Computed values

At the GGA-PBEsol level, AuLiS (Cmcm) shows a formation energy of -0.7 eV/atom.
According to PET-OMat-S (machine-learned potential), tetragonal Co4Rh (#87) has a formation energy of 0.0 eV/atom.
At the HSE level, orthorhombic CuGa2Te4 (#39) (remark: doubtful: it includes the strain energy of another functional's geometry) shows a formation energy of -0.3 eV/atom.
At the vdW-DF-cx level, monoclinic AlCdCuTe3 (#8) shows a formation energy of -0.2 eV/atom.
According to MS-B86bl, Nb3Au2 (I4/mmm) has a formation energy of -0.2 eV/atom.
According to revTPSS, AgCu7 (P-6m2) (remark: doubtful: it includes the strain energy of another functional's geometry) has a formation energy of 0.3 eV/atom.
According to MACE-MPA-0 (machine-learned potential), tetragonal Fe5GeNb4 (#123) has a formation energy of -0.1 eV/atom.
At the SG4 level, orthorhombic AlCu3Ta (#63) shows a formation energy of 0.0 eV/atom.
According to GGA-PBEsol, trigonal KMoO6Os (#162) (remark: doubtful) has a formation energy of -1.6 eV/atom.
According to HSE06+D3(BJ), monoclinic Se5Ta3Te (#8) (remark: doubtful: it includes the strain energy of another functional's geometry) has a formation energy of -0.8 eV/atom.
At the GGA-PBEsol level, orthorhombic AgCuHgSe4Sn (#40) shows a formation energy of -0.2 eV/atom.
According to GGA-PBEsol, tetragonal Fe3Gd4MnSi4 (#121) has a formation energy of -0.7 eV/atom.
Experimentally, Re3Si (phase not stated) has a formation enthalpy of -12.6 kcal/mol (298 K). According to HSE, cubic Re3Si (#223) has a formation energy of 0.2 eV/atom.
At the r²SCAN level, tetragonal PtRh2Sc3 (#123) shows a formation energy of -1.2 eV/atom.
According to r²SCAN+SOC, tetragonal InPd3Y2 (#123) has a formation energy of -0.8 eV/atom.
At the r²SCAN+SOC level, trigonal Bi4ScSe7 (#164) (remark: doubtful: it includes the strain energy of another functional's geometry) shows a formation energy of -0.6 eV/atom.
At the PET-MAD-S 1.6 (machine-learned potential) level, tetragonal FrHgLiS2 (#119) shows a formation energy of -1.0 eV/atom.
At the WC level, Zr2Ru3PtSi2Ge (Amm2) (remark: doubtful: it includes the strain energy of another functional's geometry) shows a formation energy of -0.7 eV/atom.
According to r²SCAN, tetragonal ordered BaMg0.5Hg0.5As2 (#119) has a formation energy of -0.8 eV/atom.
According to MACE-MPA-0 (machine-learned potential), ZrW2MoC4 (C2/m) has a formation energy of -0.1 eV/atom.
According to GGA-PBEsol, cubic Mg6W (#225) has a formation energy of 0.4 eV/atom.
At the SOGGA level, Ga5Al2N7 (Imm2) (Imm2 order with 48% unlike pairs) (remark: doubtful: it includes the strain energy of another functional's geometry) shows a formation energy of -0.8 eV/atom.
At the HSE level, trigonal As2AuPt (#164) shows a formation energy of -0.1 eV/atom.
At the DFT-LDA level, tetragonal Au5Co4In (#123) (remark: doubtful: it includes the strain energy of another functional's geometry) shows a formation energy of 0.3 eV/atom.
According to DFT-LDA, triclinic C10H15N3O8 (#1) (remark: doubtful: it includes the strain energy of another functional's geometry) has a formation energy of -0.8 eV/atom.
At the r²SCAN level, monoclinic Cu3In2 (#12) shows a formation energy of 0.1 eV/atom.
According to GGA-PBEsol, trigonal As3GaIn5Sb3 (#156) has a formation energy of -0.1 eV/atom.
At the r²SCAN level, orthorhombic ordered InGaSn0.5Ge0.5S3 (#38) shows a formation energy of -0.4 eV/atom.
According to RPA@r²SCAN, CrCoAl (I4mm) has a formation energy of -0.1 eV/atom.
At the GGA-PBEsol level, cubic Fe6PdPt (#225) shows a formation energy of 0.0 eV/atom.
According to GGA-PBEsol, cubic PZr4 (#221) has a formation energy of -0.3 eV/atom.
At the HSE level, trigonal Al3As2N (#164) shows a formation energy of -0.2 eV/atom.